DFT results

La4PAs3 in Cmmm, no. 65 was studied in MGGAC, where its calculated VBM–CBM gap equals 0.3 eV.
Within GGA-PBEsol, the (11-20) surface of strontium cobalt germanide (SrCoGe2) in R-3m, no. 166 (4.0 Å thin film) is found to have a maximum spin magnetic moment on a single atom of 0.000 μ_B.
Within r2SCAN meta-GGA, NiPdGeSi in Pmc21, no. 26 is found to have an average volume per atom of 14 Å^3/atom.
A neutral Al vacancy in LiTaCoAl in F-43m (32-atom cell, from the pure elements) was studied in r²SCAN+rVV10, where its defect formation energy equals 5.0 eV.
Within SOGGA, scandium rhodium gallium silicide (Sc3RhGa3Si2) in P31m, no. 157 is found to have a density of states within about 0.4 eV of the Fermi energy of 0.343 states/eV per atom.
Within GGA-PBEsol, the (110) surface of RhCo2Ni in P4mm (3.6 Å film) is found to have a net magnetization of 1.4 μ_B/atom.
TiV5 intermetallic in P2/m, no. 10 was studied in r2SCAN meta-GGA, where its average volume per atom equals 14 Å^3/atom.
A slab cut parallel to the (110) plane of lanthanum platinum arsenide (LaPtAs) (around 7 Å in thickness, indices relative to the ordered structure's axes) was studied in r2SCAN meta-GGA, where its conduction band minimum below the vacuum level equals 3.5 eV.
The (100) surface of In5As2Sb3 in C2/m, no. 12 (11.9 Å thin film) was studied in DFT-LDA (remark: doubtful: the cells may differ in a second way, such as a distortion that only some of them made, so their differences needn't come from the stated change), where its density of states within about 0.2 eV of the Fermi energy equals 0.362 states/eV per atom.
The point defect Cu_i (q = 0) in yttrium ruthenium oxide (Y3RuO6) in R-3, no. 148 (40-atom simulation cell, with respect to the elemental phases) was studied in vdW-DF-cx (remark: doubtful: it includes the strain energy of another functional's geometry), where its defect formation energy equals 2.5 eV.
Within GGA-PBEsol, the (110) surface of Ir4Zn5 in I4/mmm (22.5 Å film) is found to have a density of states within about 0.2 eV of the Fermi energy of 0.725 states/eV per atom.
The point defect Cd_Al in Zr2InAl intermetallic in P4/mmm, no. 123 (1-in-8 replacement) was studied in r²SCAN+SOC, where its density of states within about 0.4 eV of the Fermi energy equals 0.634 states/eV per atom.